DFT results

We ran GGA-PBEsol on AsTeU in I4/mmm (remark: without LO-TO splitting) and found that its highest optical phonon frequency at Γ is 203 cm⁻¹.

We ran PET-OMat-S (machine-learned potential) on InMgNiRh in F-43m (remark: without LO-TO splitting) and found that its highest optical phonon frequency at Γ is 273 cm⁻¹.

We ran PET-OMat-S (machine-learned potential) on PtV5 in C2/m (remark: without LO-TO splitting) and found that its highest optical phonon frequency at Γ is 328 cm⁻¹.

When Sn5Se6 in C2/m is calculated with MACE-MPA-0 (machine-learned potential) (remark: without LO-TO splitting), the highest optical phonon frequency at Γ is 147 cm⁻¹.

We ran GGA-PBEsol on CsCuF6Ge in P312 (remark: without LO-TO splitting) and found that its highest optical phonon frequency at Γ is 555 cm⁻¹.

We ran MACE-MPA-0 (machine-learned potential) on Be2SnGeSb4 in I-4 (remark: without LO-TO splitting) and found that its highest optical phonon frequency at Γ is 466 cm⁻¹.

When SnTi in P6_3/mmc is calculated with vdW-DF-cx (remark: without LO-TO splitting), the highest optical phonon frequency at Γ is 271 cm⁻¹.

We ran MACE-MPA-0 (machine-learned potential) on CuPPdTe2 in Cmc2_1 (remark: without LO-TO splitting) and found that its highest optical phonon frequency at Γ is 278 cm⁻¹.